First-principles data

We ran transition-state theory on r2SCAN+rVV10 on the reaction SiHCl3(g) → SiCl3* + H* (dissociative adsorption) at two neighbouring atoms of a step's edge (bare Si and bare Si) on otherwise hydrogen-covered silicon (001)-(2×1) surface with SB steps in the nonrebonded configuration (4.73 nm² simulation cell) (remark: this method missed its lab check on barriers; a spin crossing wasn't calculated; its electronic state is in doubt) and found that its lg(r/s⁻¹) per free surface site, gas → TS, 1 Torr, 400 °C is 0.5, its lg(r/s⁻¹) per free surface site, gas → TS, 1 Torr, 600 °C is 0.8, its lg(r/s⁻¹) per free surface site, gas → TS, 1 Torr, 800 °C is 1.1, its lg(r/s⁻¹) per free surface site, gas → TS, 1 Torr, 1000 °C is 1.3, its common logarithm of the rate constant in s⁻¹ for the adsorbed reactant to cross the barrier at 400 °C is 9.0 and its common logarithm of the rate constant in s⁻¹ for the adsorbed reactant to cross the barrier at 600 °C is 9.8. We ran transition-state theory on r2SCAN+rVV10 on the etch step (*Ge)2(*GeBr)GeBr + Br2(g) → (*Ge)2GeBr2 + *GeBr2 (Br2 breaking the Ge-Ge dimer bond) on Br/Ge(100)-(2×1) with Br-Ge-Ge-Br dimers (lateral cell size: 1.28 nm²) (remark: this method missed its lab check on barriers; a lower path may exist) and found that its common logarithm of the rate in s⁻¹ per empty site for crossing the barrier from the gas at 1 Torr and 25 °C is -4.7, its common logarithm of the rate in s⁻¹ per empty site for crossing the barrier from the gas at 1 Torr and 250 °C is -1.8, its common logarithm of the rate in s⁻¹ per empty site for crossing the barrier from the gas at 1 Torr and 600 °C is -0.1, its log10 of the rate constant in s⁻¹ for passage from the adsorbed state through the TS at 25 °C is 2.0, its log10 of the rate constant in s⁻¹ for passage from the adsorbed state through the TS at 250 °C is 6.4 and its log10 of the rate constant in s⁻¹ for passage from the adsorbed state through the TS at 600 °C is 8.7.